Simulation summary

r²SCAN + T-matrix and Boltzmann transport run on alpha-Ga2O3, carbon atom occupying an oxygen lattice site, charge +4, C relaxed off the site, like an interstitial beside a vacancy, no free-carrier scattering, 1e20 defects/cm³ (remark: this method missed its lab check on dopants that give free carriers; the defect's scattering is probably a little low) finished: mean defect scattering rate of 1.5 THz phonons = 30 ns⁻¹, mean defect scattering rate of 2 THz phonons = 180 ns⁻¹, mean defect scattering rate of 3 THz phonons = 380 ns⁻¹, mean defect scattering rate of 4 THz phonons = 260 ns⁻¹, mean defect scattering rate of 6 THz phonons = 250 ns⁻¹, mean defect scattering rate of 8 THz phonons = 280 ns⁻¹
HSE06 (partly with r²SCAN force constants) + T-matrix and Boltzmann transport run on 3C-SiC, indium atom occupying a silicon lattice site, charge -1, no free-carrier scattering, 1e20 defects/cm³ (remark: the same calculation in r2SCAN missed its lab check on dopants that give free carriers; the defect's scattering is probably a little low; from a small supercell, whose images affect the defect strongly) finished: mean defect scattering rate of 2 THz phonons = 1.1 ns⁻¹, mean defect scattering rate of 3 THz phonons = 13 ns⁻¹, mean defect scattering rate of 4 THz phonons = 280 ns⁻¹, mean defect scattering rate of 6 THz phonons = 110 ns⁻¹, mean defect scattering rate of 8 THz phonons = 68 ns⁻¹, mean defect scattering rate of 12 THz phonons = 70 ns⁻¹
PBEsol (partly with r²SCAN force constants) + T-matrix and Boltzmann transport run on C [Fd-3m], Sb on C's site, neutral, 1 unpaired electron, 1e20 defects/cm³ (remark: the same calculation in r2SCAN missed its lab check; leaves out scattering by the defect's spin or reorientation; rough, as its electronic state depends on the k-points; the force constants are rough; sensitive to a small gap between the defect's levels) finished: mean defect scattering rate of 4 THz phonons = 11 ns⁻¹, mean defect scattering rate of 6 THz phonons = 720 ns⁻¹, mean defect scattering rate of 8 THz phonons = 240 ns⁻¹, mean defect scattering rate of 12 THz phonons = 75 ns⁻¹, mean defect scattering rate of 16 THz phonons = 100 ns⁻¹, mean defect scattering rate of 24 THz phonons = 120 ns⁻¹